## rutile tin dioxide (space group P4_2/mnm)
PBE+D3(BJ) results
remark: doubtful: it includes the strain energy of another functional's geometry
E − E(P6222): -489.4 meV per atom